Relaxed structures from a DFT study of Ni on Al's site at the threading screw (c-type) dislocation in AlN (P63mc)

They can include metastable forms and reference structures, such as a clean host or a free molecule. Learned potentials proposed many of the starting structures, and made any amorphous part.

The defect in the dipole's cell (Al335N336Ni, charge -1), relaxed in r2SCAN:
672
Lattice="17.0646 -18.8737 2.4891 20.2065 18.8737 -2.4891 0 0 9.9566" pbc="T T T"
N 26.644 11.68 -1.417
N 17.373 11.685 -1.33
N 15.829 14.364 -1.32
N 20.458 11.695 -1.205
N 23.553 11.691 -1.235
N 18.908 14.411 -1.103
N 22.006 14.404 -1.051
Al 14.233 9.897 -1.019
Al 26.672 9.875 -0.874
Al 15.804 7.228 -0.82
Al 17.35 9.896 -0.764
Al 15.79 12.569 -0.829
N 20.455 17.113 -0.803
Al 25.125 7.179 -0.746
Al 20.454 9.891 -0.653
Al 23.564 9.884 -0.69
Al 25.118 12.576 -0.675
Al 17.352 4.508 -0.551
Al 18.903 7.196 -0.644
Al 22.013 7.19 -0.619
Al 18.895 12.593 -0.625
Al 22.006 12.585 -0.575
Al 20.46 4.499 -0.461
Al 23.581 4.491 -0.518
Al 17.33 15.292 -0.525
Al 20.448 15.282 -0.395
Al 18.91 1.812 -0.224
Al 22.026 1.808 -0.216
N 31.181 1.876 -0.051
N 4.911 4.507 -0.108
Al 23.53 -0.878 0.125
Al 1.792 0.886 0.083
Al 4.892 0.884 0.088
Al 35.942 0.885 0.123
N 7.978 4.615 0.099
Al 14.122 -0.92 0.204
Al 32.732 0.913 0.233
N 9.332 2.075 0.174
N 32.828 4.52 0.194
Al 26.576 -0.893 0.305
Al 7.936 0.93 0.251
N 9.597 7.205 0.406
Al 15.771 -3.577 0.498
Al 25.1 -3.582 0.54
Al 6.45 3.598 0.482
N 11.155 9.886 0.55
N 11.068 -4.5 0.602
N 11.158 4.504 0.593
N 29.81 -4.511 0.672
Al 11.062 1.502 0.675
N 29.707 4.495 0.667
Al 12.668 -3.527 0.827
Ni 29.721 -1.47 0.804
Al 7.977 6.351 0.811
N 12.71 7.204 0.765
Al 26.614 -6.328 0.901
Al 31.308 3.521 0.879
Al 9.446 3.773 0.885
N 28.189 7.188 0.876
N 14.261 9.897 0.883
Al 28.13 -3.709 0.956
N 12.873 1.963 1.044
N 26.635 9.874 1.025
N 7.978 -4.487 1.057
N 26.638 4.463 1.123
N 14.283 4.556 1.102
N 15.819 7.212 1.082
N 17.364 9.903 1.135
N 15.811 12.601 1.067
Al 11.132 -6.286 1.179
N 31.571 -1.849 1.172
N 9.56 -1.739 1.223
Al 11.118 6.307 1.171
N 25.092 7.178 1.151
N 20.453 9.897 1.248
N 23.546 9.892 1.211
N 25.092 12.595 1.227
Al 9.573 -8.994 1.317
Al 29.746 -6.286 1.275
N 4.901 -4.477 1.346
N 28.231 1.682 1.307
N 17.349 4.476 1.349
Al 29.779 6.268 1.271
N 18.904 7.185 1.257
N 21.999 7.183 1.283
Al 12.674 9.002 1.322
N 18.907 12.611 1.275
N 22 12.602 1.325
N 20.447 4.474 1.44
N 23.55 4.472 1.385
N 17.35 15.321 1.368
Al 9.564 -3.62 1.513
N 6.428 -1.775 1.528
Al 28.222 8.973 1.464
Al 14.224 11.693 1.475
N 20.45 15.307 1.504
Al 8.016 -6.303 1.552
Al 31.302 -3.605 1.641
N 34.424 -1.728 1.617
N 15.771 1.751 1.586
N 25.079 1.766 1.572
Al 28.226 3.566 1.575
Al 12.705 3.684 1.563
Al 14.238 6.348 1.58
Al 26.672 6.275 1.634
Al 15.788 9.011 1.624
N 3.349 -1.768 1.666
N 18.884 1.771 1.677
N 21.992 1.77 1.686
Al 25.109 8.974 1.717
Al 26.652 11.647 1.665
Al 17.336 11.697 1.747
Al 15.76 14.395 1.73
Al 17.337 6.301 1.817
Al 18.894 8.993 1.802
Al 22.003 8.988 1.835
Al 23.554 11.681 1.842
Al 6.466 -3.61 1.916
Al 15.776 3.61 1.92
Al 20.449 6.294 1.916
Al 23.56 6.288 1.863
Al 20.444 11.69 1.87
N 17.305 -0.928 1.998
N 20.428 -0.922 1.99
N 23.537 -0.929 2.031
N 1.793 0.929 1.985
N 4.897 0.931 1.994
N 35.943 0.942 2.02
Al 25.119 3.598 1.964
Al 18.876 14.392 1.97
Al 21.996 14.38 2.025
Al 3.354 -3.6 2.074
N 14.097 -0.973 2.125
N 7.942 0.942 2.116
Al 18.889 3.603 2.08
Al 22.003 3.6 2.094
Al 7.879 -0.885 2.225
N 26.61 -0.944 2.189
Al 10.67 -0.719 2.202
Al 29.358 0.495 2.163
Al 14.139 0.949 2.192
N 32.739 1.013 2.155
N 18.864 -14.374 2.327
N 18.872 -3.608 2.266
N 21.986 -3.61 2.288
Al 4.889 -0.91 2.335
Al 32.818 -0.891 2.263
Al 17.321 0.913 2.342
Al 26.549 0.884 2.277
Al 20.432 17.074 2.271
N 15.741 -14.372 2.414
N 20.429 -6.293 2.446
N 15.753 -3.615 2.394
N 25.099 -3.621 2.444
Al 1.795 -0.906 2.371
Al 35.958 -0.899 2.368
Al 20.438 0.912 2.376
Al 23.541 0.911 2.37
N 10.968 0.997 2.432
N 6.47 3.622 2.388
N 17.313 -11.686 2.511
N 20.424 -11.678 2.485
N 18.872 -8.987 2.522
N 17.318 -6.296 2.496
N 23.543 -6.302 2.546
N 23.52 -11.648 2.608
N 15.766 -8.998 2.632
N 21.979 -8.977 2.558
N 14.199 -11.672 2.686
N 25.096 -9.001 2.741
N 14.208 -6.336 2.693
N 12.638 -3.679 2.732
Al 15.745 -1.765 2.734
Al 18.874 -1.778 2.672
Al 21.986 -1.779 2.693
N 29.744 -1.195 2.709
Al 3.346 1.783 2.672
N 9.552 3.697 2.745
N 8.023 6.327 2.711
N 26.641 -6.341 2.799
N 28.176 -3.743 2.822
Al 25.081 -1.782 2.824
Al 6.43 1.787 2.775
Al 34.378 1.784 2.767
N 31.273 3.679 2.785
Al 17.309 -15.294 2.867
Al 20.415 -15.294 2.853
N 12.641 -8.989 2.884
Al 20.432 -4.474 2.921
Al 14.199 -15.298 3.023
Al 18.872 -12.597 3.031
N 11.074 -11.677 2.988
Al 17.33 -4.476 2.972
Al 23.534 -4.48 3.011
Al 9.491 1.852 3.048
Al 4.903 4.486 2.968
Al 15.769 -12.597 3.128
Al 21.967 -12.586 3.081
Al 17.332 -9.898 3.144
Al 20.425 -9.885 3.11
Al 18.882 -7.182 3.075
Al 21.976 -7.174 3.105
N 11.084 -6.301 3.081
N 11.159 6.28 3.072
Al 23.512 -9.87 3.229
N 9.533 -8.989 3.216
Al 15.791 -7.203 3.195
N 29.78 -6.295 3.177
Al 14.244 -4.536 3.179
Al 28.143 -1.916 3.153
Al 7.975 4.525 3.23
Al 32.878 4.527 3.238
N 29.735 6.303 3.172
N 12.711 8.976 3.223
Al 14.229 -9.89 3.322
Al 25.068 -7.201 3.288
Al 26.599 -4.536 3.298
Al 12.728 -1.956 3.319
Al 31.326 1.936 3.336
Al 12.668 -12.587 3.369
N 9.423 -3.724 3.383
N 28.085 3.701 3.443
N 28.192 8.988 3.365
N 14.265 11.68 3.373
Al 26.633 -9.875 3.48
Al 12.679 -7.202 3.477
N 7.956 -6.33 3.452
N 31.306 -3.558 3.534
N 12.674 3.528 3.461
N 14.252 6.277 3.474
N 26.615 6.316 3.538
Al 9.566 7.197 3.478
N 15.81 8.982 3.523
Al 11.121 -9.9 3.619
Al 28.186 -7.188 3.591
N 25.084 8.989 3.619
Al 11.125 9.895 3.631
N 17.364 11.689 3.644
N 26.635 11.669 3.566
N 15.828 14.396 3.616
Al 11.101 -4.513 3.668
Al 11.075 4.501 3.69
Al 29.745 4.508 3.735
N 17.351 6.273 3.716
N 18.906 8.981 3.701
N 21.998 8.985 3.737
N 23.549 11.697 3.743
Al 9.566 -7.211 3.837
Al 29.709 -4.506 3.774
N 6.427 -3.577 3.826
N 10.963 -1.374 3.8
N 29.604 1.258 3.783
N 15.79 3.567 3.811
N 20.446 6.277 3.816
N 23.537 6.279 3.765
N 20.456 11.695 3.772
N 25.074 3.578 3.873
Al 12.665 7.197 3.854
Al 28.218 7.196 3.946
N 18.907 14.404 3.873
N 22.008 14.406 3.927
N 3.338 -3.571 3.974
N 18.889 3.577 3.979
N 21.984 3.576 3.994
Al 14.228 9.895 3.962
N 7.901 -0.869 4.072
N 14.132 0.869 4.108
N 26.531 0.868 4.123
Al 26.663 9.872 4.108
Al 15.785 12.591 4.133
Al 7.965 -4.596 4.172
Al 9.285 -2.055 4.207
Al 31.058 -1.744 4.202
N 4.878 -0.876 4.235
N 32.784 -0.839 4.158
N 17.313 0.88 4.235
Al 27.961 2.005 4.218
Al 14.202 4.494 4.156
Al 26.626 4.568 4.239
Al 15.779 7.199 4.158
Al 25.099 7.207 4.234
Al 17.339 9.892 4.21
N 20.463 17.109 4.172
N 1.79 -0.876 4.271
N 35.949 -0.868 4.261
N 20.428 0.883 4.275
N 23.516 0.881 4.269
Al 12.475 1.775 4.27
Al 18.888 7.193 4.332
Al 20.447 9.891 4.325
Al 23.555 9.893 4.289
Al 25.116 12.58 4.303
Al 4.897 -4.504 4.424
Al 17.319 4.499 4.424
Al 21.999 7.194 4.36
Al 18.893 12.587 4.352
Al 22.004 12.587 4.404
Al 20.439 4.5 4.516
Al 23.547 4.5 4.463
Al 17.335 15.274 4.456
N 15.809 -1.821 4.629
N 18.895 -1.808 4.571
N 22.003 -1.809 4.593
Al 34.341 -1.79 4.65
N 3.377 1.811 4.572
Al 15.715 1.807 4.605
Al 20.45 15.279 4.581
Al 6.428 -1.809 4.664
N 25.123 -1.815 4.722
N 6.514 1.809 4.676
Al 18.868 1.81 4.746
Al 25.075 1.809 4.71
N 34.444 1.837 4.661
N 17.31 -15.255 4.767
N 20.423 -15.26 4.754
N 20.443 -4.496 4.822
Al 3.34 -1.806 4.75
Al 21.982 1.81 4.77
N 14.191 -15.242 4.919
N 18.876 -12.576 4.931
N 17.334 -4.504 4.872
N 23.562 -4.502 4.915
N 9.696 1.857 4.906
N 4.937 4.499 4.87
N 15.761 -12.57 5.028
N 21.984 -12.57 4.983
N 17.329 -9.893 5.044
N 20.435 -9.882 5.012
N 18.885 -7.192 4.976
N 21.994 -7.186 5.007
N 28.251 -1.894 5.006
N 23.54 -9.877 5.128
N 15.789 -7.224 5.094
N 14.268 -4.611 5.075
Al 17.352 -0.879 5.07
Al 20.448 -0.881 5.068
Al 23.556 -0.879 5.112
Al 1.813 0.887 5.062
Al 4.93 0.882 5.078
Al 35.984 0.89 5.09
N 8.056 4.516 5.12
N 32.902 4.613 5.133
Al 17.302 -17.087 5.171
N 14.21 -9.876 5.221
N 25.104 -7.209 5.186
N 26.667 -4.537 5.19
N 12.915 -2.07 5.152
Al 14.31 -0.924 5.231
Al 26.723 -0.926 5.242
Al 8.125 0.924 5.181
Al 32.937 0.925 5.25
N 31.528 2.069 5.17
N 12.648 -12.538 5.261
Al 18.893 -3.575 5.346
Al 18.869 -14.394 5.405
N 26.668 -9.889 5.38
N 12.65 -7.203 5.38
Al 21.997 -3.576 5.366
N 9.611 7.196 5.376
Al 15.764 -14.392 5.493
N 11.091 -9.886 5.52
N 28.233 -7.203 5.492
Al 20.437 -6.274 5.524
Al 15.795 -3.593 5.46
Al 25.102 -3.58 5.532
Al 6.476 3.581 5.476
N 11.159 9.886 5.53
Al 17.33 -11.696 5.589
Al 20.424 -11.686 5.563
Al 18.883 -8.984 5.599
Al 21.977 -8.973 5.639
Al 17.342 -6.284 5.57
Al 23.539 -6.276 5.627
N 11.09 -4.501 5.567
N 11.18 4.502 5.583
N 29.728 4.516 5.631
Al 23.512 -11.67 5.696
Al 15.795 -9.002 5.711
N 9.538 -7.199 5.737
N 29.8 -4.504 5.668
Al 11.184 -1.496 5.651
Al 29.831 1.42 5.664
Al 14.23 -11.677 5.759
Al 25.08 -8.987 5.821
Al 14.269 -6.347 5.785
Al 9.58 3.53 5.806
Al 8.018 6.296 5.782
N 12.707 7.193 5.751
N 28.188 7.208 5.848
Al 26.637 -6.297 5.875
Al 12.8 -3.768 5.861
Al 28.187 -3.545 5.888
Al 31.429 3.754 5.905
N 14.263 9.888 5.86
Al 12.678 -8.996 5.961
N 9.375 -1.959 6.019
N 28.037 1.94 6.037
N 14.271 4.49 6.039
N 26.645 9.9 6.008
N 15.843 12.56 6.034
Al 11.122 -11.683 6.072
Al 11.13 -6.302 6.145
N 7.965 -4.551 6.077
N 26.622 4.541 6.143
N 15.813 7.193 6.054
N 25.086 7.205 6.135
N 17.37 9.883 6.11
N 31.299 -1.715 6.207
N 12.689 1.742 6.205
Al 11.116 6.288 6.162
Al 29.778 6.296 6.242
N 18.906 7.182 6.234
N 20.457 9.894 6.227
N 23.548 9.903 6.19
N 25.104 12.607 6.203
Al 9.573 -8.995 6.292
Al 29.738 -6.274 6.268
N 4.899 -4.47 6.324
N 17.349 4.48 6.327
N 22 7.185 6.262
Al 12.677 8.994 6.301
N 18.918 12.601 6.254
N 22.008 12.605 6.304
N 20.45 4.475 6.418
N 23.548 4.474 6.363
Al 28.229 8.991 6.444
Al 14.236 11.685 6.445
N 17.385 15.307 6.364
Al 9.543 -3.679 6.538
Al 31.302 -3.582 6.549
N 15.821 1.779 6.51
Al 12.684 3.624 6.495
Al 14.233 6.306 6.534
N 20.47 15.306 6.481
Al 8.01 -6.342 6.554
N 34.443 -1.769 6.551
N 6.476 -1.746 6.561
N 18.9 1.774 6.648
N 25.119 1.753 6.605
Al 28.205 3.647 6.588
Al 26.666 6.327 6.638
Al 15.788 8.997 6.597
Al 26.676 11.683 6.643
N 3.364 -1.765 6.652
N 22.005 1.771 6.671
Al 25.113 8.997 6.701
Al 17.355 11.67 6.725
Al 15.831 14.315 6.732
Al 17.339 6.3 6.795
Al 23.562 6.293 6.842
Al 18.9 8.986 6.78
Al 22.007 8.99 6.814
Al 20.455 11.687 6.85
Al 23.565 11.69 6.82
Al 6.472 -3.605 6.895
Al 15.782 3.615 6.897
Al 25.124 3.604 6.946
Al 20.451 6.293 6.894
N 17.348 -0.926 6.976
N 20.45 -0.921 6.969
N 23.564 -0.927 7.007
N 1.819 0.928 6.963
N 4.941 0.933 6.973
N 35.987 0.937 6.994
Al 18.907 14.382 6.953
Al 22.015 14.382 7.004
N 17.328 -17.056 7.069
Al 3.358 -3.597 7.056
N 14.304 -0.937 7.096
N 32.942 0.947 7.115
N 8.149 0.978 7.101
Al 18.895 3.605 7.055
Al 22.009 3.601 7.076
N 18.887 -3.609 7.247
N 26.745 -0.959 7.157
Al 8.108 -0.944 7.168
Al 32.953 -0.892 7.224
Al 30.171 -0.761 7.241
Al 11.579 0.722 7.184
Al 14.369 0.89 7.206
Al 26.761 0.948 7.22
N 18.88 -14.373 7.306
N 21.999 -3.61 7.266
Al 1.808 -0.906 7.35
Al 4.926 -0.908 7.317
Al 35.975 -0.905 7.337
Al 17.36 0.915 7.317
Al 23.574 0.912 7.35
Al 20.464 17.073 7.251
N 15.766 -14.36 7.393
N 20.437 -6.295 7.425
N 15.776 -3.618 7.367
N 25.116 -3.614 7.43
N 11.277 -0.995 7.411
Al 20.456 0.913 7.355
N 29.922 0.97 7.447
N 6.492 3.619 7.372
N 17.325 -11.681 7.489
N 20.436 -11.682 7.465
N 18.88 -8.988 7.5
N 21.99 -8.985 7.539
N 17.328 -6.299 7.471
N 23.551 -6.299 7.527
N 23.546 -11.677 7.592
N 15.775 -8.988 7.611
Al 3.371 1.783 7.646
N 14.222 -11.642 7.659
N 25.103 -9.004 7.719
N 14.225 -6.322 7.686
N 12.695 -3.693 7.721
Al 18.9 -1.778 7.654
Al 22.006 -1.778 7.669
Al 6.501 1.769 7.71
N 9.608 3.682 7.712
N 8.036 6.337 7.674
Al 17.327 -15.292 7.846
Al 20.432 -15.295 7.831
N 26.657 -6.342 7.767
N 28.216 -3.695 7.784
Al 15.816 -1.782 7.755
Al 25.13 -1.76 7.764
Al 34.444 1.783 7.783
N 31.339 3.694 7.762
N 12.647 -8.978 7.862
Al 17.344 -4.481 7.947
Al 20.443 -4.476 7.9
Al 4.915 4.479 7.949
Al 14.226 -15.278 7.991
Al 18.881 -12.596 8.01
N 11.088 -11.66 7.975
N 11.089 -6.275 8.046
Al 23.547 -4.474 7.995
Al 12.756 -1.848 8.026
Al 15.781 -12.586 8.103
Al 21.98 -12.595 8.063
Al 17.338 -9.894 8.124
Al 20.432 -9.888 8.09
Al 18.889 -7.183 8.053
Al 21.985 -7.178 8.084
Al 31.391 1.84 8.05
N 11.163 6.302 8.063
N 29.741 6.274 8.142
Al 23.526 -9.887 8.205
N 9.538 -8.968 8.194
Al 15.802 -7.197 8.182
N 29.786 -6.29 8.167
Al 14.273 -4.52 8.207
Al 26.628 -4.536 8.243
Al 8.002 4.538 8.159
N 12.715 8.987 8.201
Al 14.239 -9.872 8.303
Al 25.079 -7.201 8.261
Al 9.52 1.959 8.298
Al 32.909 4.515 8.258
N 28.197 8.976 8.344
N 14.274 11.676 8.345
Al 12.705 -12.534 8.355
N 7.997 -6.271 8.449
N 31.456 -3.683 8.434
N 9.575 -3.523 8.437
Al 28.129 -1.965 8.367
N 12.825 3.727 8.365
N 14.293 6.332 8.435
Al 26.638 -9.885 8.457
Al 12.683 -7.19 8.451
N 28.233 3.492 8.491
N 26.655 6.263 8.533
Al 9.567 7.201 8.46
N 15.824 8.998 8.498
Al 11.125 -9.882 8.6
Al 28.194 -7.185 8.575
Al 11.146 4.515 8.65
N 25.098 8.976 8.599
Al 11.125 9.892 8.607
Al 11.173 -4.495 8.665
Al 29.78 -4.478 8.732
Al 29.817 4.476 8.729
N 17.365 6.282 8.698
N 23.552 6.271 8.74
N 18.914 8.981 8.681
N 22.005 8.982 8.715
Al 9.584 -7.19 8.828
N 6.458 -3.561 8.787
N 29.862 -1.431 8.82
N 11.285 1.377 8.78
N 15.822 3.58 8.808
N 25.108 3.566 8.836
N 20.458 6.276 8.795
Al 12.682 7.212 8.82
Al 28.236 7.179 8.935
N 3.36 -3.57 8.954
N 18.912 3.577 8.955
N 22.008 3.575 8.974
Al 8.046 -4.488 9.131
N 8.116 -0.865 9.084
N 32.948 -0.859 9.077
N 14.347 0.872 9.053
N 26.765 0.882 9.136
Al 9.775 -1.768 9.244
N 1.816 -0.876 9.248
N 4.934 -0.874 9.21
N 35.992 -0.869 9.235
N 17.371 0.881 9.217
N 23.579 0.881 9.243
Al 12.963 2.058 9.188
Al 26.712 4.461 9.193
Al 14.283 4.599 9.155
Al 31.524 -1.997 9.302
N 20.462 0.884 9.254
Al 28.472 1.707 9.317
Al 4.929 -4.492 9.4
N 3.347 1.812 9.546
Al 6.532 -1.801 9.581
N 18.87 -1.805 9.555
N 21.983 -1.808 9.568
N 6.437 1.825 9.606
Al 15.821 1.813 9.646
Al 25.187 1.802 9.623
N 17.323 -15.257 9.747
N 20.437 -15.26 9.73
Al 3.377 -1.804 9.721
N 15.733 -1.805 9.656
N 25.07 -1.812 9.661
Al 34.427 -1.792 9.672
N 34.359 1.81 9.686
N 20.433 -4.494 9.801
N 14.213 -15.249 9.895
N 18.878 -12.574 9.91
N 17.31 -4.495 9.85
N 23.552 -4.502 9.895
N 12.553 -1.854 9.884
N 15.765 -12.566 10.004
N 21.988 -12.575 9.963
N 17.323 -9.884 10.024
N 20.432 -9.882 9.99
N 18.875 -7.187 9.955
N 21.988 -7.187 9.984
Al 20.433 -0.88 10.046
N 23.537 -9.88 10.103
N 15.765 -7.194 10.079
N 26.632 -4.598 10.139
N 14.191 -4.513 10.097
Al 17.317 -0.877 10.059
Al 17.326 -17.089 10.152
N 14.208 -9.871 10.202
N 25.091 -7.224 10.159
N 27.934 -2.038 10.185
N 12.664 -12.546 10.254
N 12.636 -7.194 10.349
Al 18.88 -3.574 10.323
Al 21.989 -3.575 10.344
Al 18.878 -14.393 10.383
N 26.666 -9.888 10.358
Al 15.776 -14.388 10.468
Al 20.427 -11.687 10.541
N 11.09 -9.887 10.498
N 28.227 -7.206 10.477
Al 20.431 -6.272 10.502
Al 17.33 -11.69 10.567
Al 18.88 -8.981 10.578
Al 21.975 -8.974 10.614
Al 17.331 -6.276 10.553
Al 23.534 -6.279 10.601
Al 14.238 -11.673 10.745
Al 23.517 -11.672 10.665
Al 15.786 -8.985 10.691
N 9.541 -7.194 10.725
Al 25.073 -8.995 10.797
Al 14.228 -6.294 10.758
Al 12.675 -8.987 10.94
Al 11.124 -11.69 11.047
N 17.296 -17.061 12.053
